Computed values

Formula; Space group; Case; Method; Remark; Result
AlInPAs; Pmm2; at 1.5 GPa; DFT (PBE); doubtful; average high-frequency dielectric constant 10.48
ZrTi3O8; P2/m; -; DFT (PBEsol); without LO-TO splitting; highest Γ-point phonon frequency 791 cm-1
Zn4CdS5; I-4m2; -; DFT (PBEsol); -; formation enthalpy -0.77 eV/atom
Pt4MgAu; P-6; -; SevenNet-0 (machine-learned potential); -; "elastic modulus C44 28.44 GPa; polycrystalline Poisson's ratio ν (Hill average) 0.412; longitudinal wave velocity of the polycrystalline aggregate 3.638 km/s; polycrystalline transverse sound velocity 1.410 km/s; ΘD (elastic) 188.4 K"